DFT results

RbCu<sub>2</sub>TaS<sub>4</sub> (Pbcm) by r²SCAN with independent particles and HSE06's gap => absorption coefficient at 589 nm 0.00 per μm
RbCl<sub>3</sub> (Pnnm) by G0W0@r²SCAN (with r²SCAN's spin-orbit coupling added) => calculated least direct gap by G0W0 with spin-orbit coupling 5.77 eV, calculated excess of the least direct gap over the band gap by G0W0 with spin-orbit coupling 0.18 eV